Ni8La15O32 (space group #8) / r²SCAN+U / states at the Fermi level per eV per atom of its element (La 5d): 0.004 / states at the Fermi level per eV per atom of its element (La 4f): 0.004 / states at the Fermi level per eV per atom of its element (Ni 3d): 0.17 / states at the Fermi level per eV per atom of its element (O 2p): 0.087
Ca2LaAu3 (space group Cmmm) / DFT (r2SCAN) / colour CIELAB (L*): 83 / colour CIELAB (a*): -11 / colour CIELAB (b*): 40 / colour CIELAB (C*): 42